Computed values

| Compound | Symmetry | Case | Functional | Remark | Result |
|---|---|---|---|---|---|
| ScAl7N8 | Cm | interstitial Mo, an ordered alloy | r2SCAN with HSE06 band edges | a lower state may be missing; less sure for a partly filled d or f shell; the host's gap may be too narrow | transition level ε(0/+) measured from the VBM 4.06 eV; transition level ε(0/+) measured down from the CBM 1.28 eV |
| zincblende silicon carbide | - | Gd substituting for Si | G₀W₀@r2SCAN + r2SCAN relaxation energies | not converged with the cell's size; not checked against measurements; 4f levels left out | transition level ε(-/0) measured from the VBM 1.15 eV |
| diamond cubic silicon | - | Au substitutional adjacent to an interstitial H atom, spin magnetic moments of 2 and 1 μB in charge states 0 and -1, respectively | HSE | the spin is unsure | transition level ε(-/0) measured from the VBM 0.63 eV; transition level ε(-/0) measured down from the CBM 0.51 eV |
| Sn on Se's site in free-standing monolayer InSe | - | - | rev-vdW-DF2 | such values missed their lab check | transition level ε(-/0) measured from the VBM 1.55 eV; transition level ε(-/0) measured down from the CBM -0.09 eV; Fermi-level position of the 0/-1 charge-state transition, with the vacuum level as zero -4.60 eV; transition level ε(2-/-) measured from the VBM 1.85 eV; transition level ε(2-/-) measured down from the CBM -0.38 eV; Fermi-level position of the -1/-2 charge-state transition, with the vacuum level as zero -4.31 eV |